Calculated properties

| formula | space group | case | theory | remark | common logarithm of the equilibrium F-to-host atom ratio in solid solution at 800 °C |
|---|---|---|---|---|---|
| Hf | P63/mmc | interstitial F, under 1 bar each of HF and H2, if no compound forms | RPBE on rescaled r2SCAN geometries | not checked against measurements | -2.6 |